a Ge dangling bond (backed by three Ge) near the interface of GeO2 on Ge(001), 0.9 Å into the Ge from interface 1, total charge 0, reaction: Ge-H + NH3 → Ge-NH2 + H2
functional: HSE06 + transition-state theory with a kT/h prefactor
remark: one path at one site in one model; a route with other bond changes is lower; an end point may not be fully relaxed; not checked against measurements
log₁₀ of the forward reaction rate (s⁻¹) including zero-point energy at 125 °C: -8.3
log₁₀ of the forward reaction rate (s⁻¹) including zero-point energy at 400 °C: 0.6
log10 of the reverse-reaction rate per second with zero-point vibrational energy correction, 125 °C: -7.8
log10 of the reverse-reaction rate per second with zero-point vibrational energy correction, 400 °C: 0.9

a regular Si-Si bond near the interface of SiO2 on Si(001) (model 3), 1.6 Å into the Si from interface 1, total charge 0, reaction: Si-Si + NH3 → Si-NH2 + H-Si
functional: r2SCAN+rVV10 + transition-state theory with a kT/h prefactor
remark: one path at one site in one model; more than one step, with one saddle converged; not checked against measurements
log₁₀ of the forward reaction rate (s⁻¹) including zero-point energy at 125 °C: -19.7
log₁₀ of the forward reaction rate (s⁻¹) including zero-point energy at 400 °C: -6.1
log10 of the reverse-reaction rate per second with zero-point vibrational energy correction, 125 °C: -7.6
log10 of the reverse-reaction rate per second with zero-point vibrational energy correction, 400 °C: 1.0

regular Zr–O bond near the interface of orthorhombic-phase Hf₀.₅Zr₀.₅O₂(100) on amorphous SiO₂, 0.6 Å into the orthorhombic Hf0.5Zr0.5O2 from interface 1, total charge 0, reaction: Zr-O + H2O → Zr-OH + H-O
functional: r2SCAN + transition-state theory with a kT/h prefactor
remark: one path at one site in one model; a route with other bond changes is lower; not checked against measurements
log₁₀ of the forward reaction rate (s⁻¹) including zero-point energy at 125 °C: 10.9
log₁₀ of the forward reaction rate (s⁻¹) including zero-point energy at 400 °C: 12.0
log10 of the reverse-reaction rate per second with zero-point vibrational energy correction, 125 °C: 5.9
log10 of the reverse-reaction rate per second with zero-point vibrational energy correction, 400 °C: 9.0

Si dangling bond with two C back-bonds and one N back-bond near the nitridated SiO₂/4H-SiC(11-20) interface, 0.6 Å into the 4H-SiC from interface 1, total charge 0, reaction: Si• + H2O → Si-OH + H
functional: RPBE + transition-state theory with a kT/h prefactor
remark: one path at one site in one model; the bonds that change differ from those named; the reactants have a lower arrangement; not checked against measurements
log₁₀ of the forward reaction rate (s⁻¹) including zero-point energy at 125 °C: 5.7
log₁₀ of the forward reaction rate (s⁻¹) including zero-point energy at 400 °C: 8.9

an N dangling bond (backed by three Al) near the interface of Al2O3 on Al0.25Ga0.75N(0001), 1.1 Å into the Al0.25Ga0.75N from interface 2, the N face, (000-1), of Al0.25Ga0.75N against Al2O3, total charge 0, reaction: N-H → bare N + H on a nearby anion
functional: RPBE + transition-state theory with a kT/h prefactor
remark: one path at one site in one model; not checked against measurements
log₁₀ of the forward reaction rate (s⁻¹) including zero-point energy at 125 °C: -2.5
log₁₀ of the forward reaction rate (s⁻¹) including zero-point energy at 400 °C: 4.0

silicon dangling bond back-bonded to three silicon atoms near the interface of Al₂O₃ with Si(001), 0.5 Å into the Si from interface 2, the lower (001) face of Si against Al2O3, total charge 0, reaction: Si-H → bare Si + H on a nearby anion
functional: RPBE + transition-state theory with a kT/h prefactor
remark: one path at one site in one model; the same calculation in HSE06 missed its lab check
log₁₀ of the forward reaction rate (s⁻¹) including zero-point energy at 125 °C: -6.7
log₁₀ of the forward reaction rate (s⁻¹) including zero-point energy at 400 °C: 1.5
log10 of the reverse-reaction rate per second with zero-point vibrational energy correction, 125 °C: 6.1
log10 of the reverse-reaction rate per second with zero-point vibrational energy correction, 400 °C: 9.1

Si dangling bond (backed by three N) near the SiO₂/Si₃N₄ interface, 6.8 Å into the amorphous Si3N4 from interface 1, total charge 0, reaction: Si-H → bare Si + H on a nearby anion
functional: r2SCAN + transition-state theory with a kT/h prefactor
remark: one path at one site in one model; not checked against measurements
log₁₀ of the forward reaction rate (s⁻¹) including zero-point energy at 125 °C: -20.5
log₁₀ of the forward reaction rate (s⁻¹) including zero-point energy at 400 °C: -6.6
log10 of the reverse-reaction rate per second with zero-point vibrational energy correction, 125 °C: 5.6
log10 of the reverse-reaction rate per second with zero-point vibrational energy correction, 400 °C: 8.8

dangling bond on a Si atom back-bonded to two Si atoms and one O atom near the HfO₂/SiO₂/Si(001) interface (model 2), 0.5 Å into the Si from interface 1, the upper (001) face of Si against SiO2, total charge 0, reaction: Si• + HF → Si-F + H
functional: LC-ωPBE + transition-state theory with a kT/h prefactor
remark: one path at one site in one model; the released atom ends up bonded, not free; an end point may not be fully relaxed; the reactants have a lower arrangement; not checked against measurements
log₁₀ of the forward reaction rate (s⁻¹) including zero-point energy at 125 °C: -1.8
log₁₀ of the forward reaction rate (s⁻¹) including zero-point energy at 400 °C: 4.4

a Si dangling bond (backed by three C) near the interface of Al2O3 on 4H-SiC(0001), 0.9 Å into the 4H-SiC from interface 1, the Si face, (0001), of 4H-SiC against Al2O3, total charge 0, reaction: Si-H → bare Si + H on a nearby anion
functional: r2SCAN + transition-state theory with a kT/h prefactor
remark: one path at one site in one model; the same calculation in HSE06 missed its lab check
log₁₀ of the forward reaction rate (s⁻¹) including zero-point energy at 125 °C: -16.4
log₁₀ of the forward reaction rate (s⁻¹) including zero-point energy at 400 °C: -4.2

regular O atom near the interface of SiO2 on Si0.75Ge0.25(001) strained to Si, 0.2 Å into the Si0.75Ge0.25 from interface 2, total charge +1, reaction: H in a bond of the channel → H on the interface's O
functional: HISS + transition-state theory with a kT/h prefactor
remark: one path at one site in one model; more than one step, with one saddle converged; not checked against measurements
log₁₀ of the forward reaction rate (s⁻¹) including zero-point energy at 125 °C: -8.6
log₁₀ of the forward reaction rate (s⁻¹) including zero-point energy at 400 °C: 0.4
log10 of the reverse-reaction rate per second with zero-point vibrational energy correction, 125 °C: -7.3
log10 of the reverse-reaction rate per second with zero-point vibrational energy correction, 400 °C: 1.2

arsenic dangling bond backed by two Ga atoms and one As atom, near an Al2O3/GaAs(001) (As-terminated) interface, 1.2 Å into the GaAs from interface 1, the upper As-terminated (001) face of GaAs against Al2O3, total charge -1, reaction: As-H + H in a bond of the channel → bare As + H2
functional: HSE06 + transition-state theory with a kT/h prefactor
remark: one path at one site in one model; the bonds that change differ from those named; more than one step, with one saddle converged; not checked against measurements
log₁₀ of the forward reaction rate (s⁻¹) including zero-point energy at 125 °C: -3.9
log₁₀ of the forward reaction rate (s⁻¹) including zero-point energy at 400 °C: 3.2
log10 of the reverse-reaction rate per second with zero-point vibrational energy correction, 125 °C: -2.5
log10 of the reverse-reaction rate per second with zero-point vibrational energy correction, 400 °C: 4.0

near-interface oxygen vacancy in a-HfO₂/a-SiO₂, structural model 2, 1.2 Å into the amorphous SiO2 from interface 1, total charge 0, reaction: Si-Si + H2O → Si-OH + H-Si
functional: HISS + transition-state theory with a kT/h prefactor
remark: one path at one site in one model; not checked against measurements
log₁₀ of the forward reaction rate (s⁻¹) including zero-point energy at 125 °C: -13.6
log₁₀ of the forward reaction rate (s⁻¹) including zero-point energy at 400 °C: -2.5
log10 of the reverse-reaction rate per second with zero-point vibrational energy correction, 125 °C: -18.0
log10 of the reverse-reaction rate per second with zero-point vibrational energy correction, 400 °C: -5.2